Q: What does HSE06 on r2SCAN geometries give for an O atom (bonded to 1 In, 1 Ga and 1 Zn; 2.76 Å from the defect) at an O vacancy holding two H (charge 0; as two H on metals; the missing O was bonded to 2 In, 1 Ga and 1 Zn; nearest metals In at 2.0 Å, Ga at 2.3 Å, In at 2.5 Å, Zn at 2.5 Å and Zn at 3.4 Å) in amorphous InGaZnO4 of low density (4.75 g/cm³) (remark: such values missed their lab check; a learned potential made the glass)?
A: The quadrupole coupling C_Q of ¹⁷O is 5.26 MHz.